DFT results

Compound & Symmetry & Case & Theory & Remark & Result \\
\hline
the reaction Ir(acac)(CO)2* + O* → Ir(CH3C(O)CC(CH3)O)(CO)2* + OH* on Ir(211) & - & acac: acetylacetonate & r2SCAN+rVV10//rev-vdW-DF2 & the same calculation in rev-vdW-DF2 missed its lab check & transition-state energy relative to the separately adsorbed reactants 2.29 eV \\
reaction Ru(C2H5)(Cp)* → Ru(Cp)* + C2H5* on Ru(10-11) & - & - & optB88-vdW//rev-vdW-DF2 & this method puts whole depositions too far uphill & reaction energy E_rxn, non-interacting separate adsorbates -0.48 eV \\
HfO2 & Pca2_1 & interstitial titanium & HSE06 & a lower state may be missing; less sure for a partly filled d or f shell; the host's gap may be too narrow; this method missed its lab check & (+/0) thermodynamic transition level above the valence band edge 4.65 eV; (+/0) thermodynamic transition level below the conduction band edge 1.42 eV; (0/2-) thermodynamic transition level above the valence band edge 5.55 eV; (0/2-) thermodynamic transition level below the conduction band edge 0.53 eV \\
gaseous TiCl2(NH3)⁺ & - & doublet, cation of: amminedichlorotitanium & ωB97X-D3(BJ) & - & Ti Hirshfeld charge 0.72 e; Hirshfeld charge on each Cl atom -0.07 e; stockholder (Hirshfeld) charge on the ammine group 0.41 e; Hirshfeld spin population on the Ti atom 0.99; per-atom Cl Hirshfeld spin population -0.01; Hirshfeld spin population on the NH3 ligand 0.03 \\
the gas-phase reaction HfBr4 + H2S → HfBr3(SH) + HBr & - & - & r2SCAN-D4//PBE0-D3(BJ) & not checked against measurements & reaction enthalpy at 298 K 63.2 kJ mol⁻¹ \\
amorphous Si3N4 film surface with NH2 and NH site densities of 4.3 and 4.3 nm⁻², respectively & - & reaction [C4H11O3Si]* + Mo(CO)6 → [C4H11O3Si]Mo(CO)5* + CO at a full inhibitor layer of butyltrihydroxysilane (bound by Si(nBu)(OH)3 + NH2* → SiC4H11O3* + NH3; 3.4 per nm²), less one molecule per cell,, simulation cell cross-section 1.16 nm² & r2SCAN+rVV10 & not checked against measurements; an unconfirmed saddle; its edge-sharing tetrahedra may be unusually reactive; one patch of a glass that a learned potential made; the reference layer relaxed to a lower form; the slab has a lower form & transition-state energy relative to the separated reactants 0.57 eV; activation barrier relative to the adsorbed state 1.39 eV \\
gas-phase reaction SiMe2(NH2)2 → SiMe2(NH2) + NH2 & - & - & ωB97M(2)//PBE0-D3(BJ) & not checked against measurements & BDE_298 464.4 kJ mol⁻¹ \\
amorphous In-Ga oxide (In:Ga = 1:1) & - & O atom (bonded to 3 In and 1 Ga; 2.90 Å from the defect) at an O vacancy holding one H (charge +1; as H on metal; the missing O was bonded to 3 In and 1 Ga; nearest metals Ga at 1.9 Å, In at 2.2 Å, In at 2.5 Å, In at 2.8 Å and In at 3.2 Å) & r2SCAN & not checked against measurements; a learned potential made the glass; without the cell's charged background, about 0.2 eV higher per unit of positive charge; with the core hole its sign may differ & initial-state ΔBE(O 1s) vs. the O mean in the defect-free film -0.23 eV; O 1s binding energy shift in the initial-state approximation, relative to the same atom without the defect -0.04 eV \\